Simulation summary

Zr_i in HfZrO4 in P-1 was studied in hybrid DFT (HSE06) (remark: further charges may be stable), where its (4+/3+) defect level above the top of the valence band equals 2.85 eV, its (4+/3+) defect level below the bottom of the conduction band equals 2.58 eV, its (3+/2+) defect level above the top of the valence band equals 3.61 eV, its (3+/2+) defect level below the bottom of the conduction band equals 1.82 eV, its (2+/1+) defect level above the top of the valence band equals 3.99 eV and its (2+/1+) defect level below the bottom of the conduction band equals 1.44 eV.